With RPBE, we obtain for N at the Cu(111)/N-terminated TiN(111) coincidence interface (area per solute 0.66 nm², supercell with 4:3 surface cells, rotation angle 30°, in-plane strains in TiN of -2.4% and -2.4%) (remark: not checked against measurements; an idealized interface, with no sites tried inside the TiN) a min E$_{seg}$ vs. interstitial solute in bulk Cu (E$_{seg}$ < 0: segregation favored) of -0.11 eV. With r2SCAN meta-GGA, we obtain for B solute at the Σ3 (112)[1-10] STGB in fcc Cu (solute on the Cu site 3.0 Å away from the interface plane, boundary area of 0.63 nm² per solute atom) (remark: this method missed its lab check) a segregation energy relative to an interstitial site in bulk Cu (negative = favorable segregation) of -0.54 eV.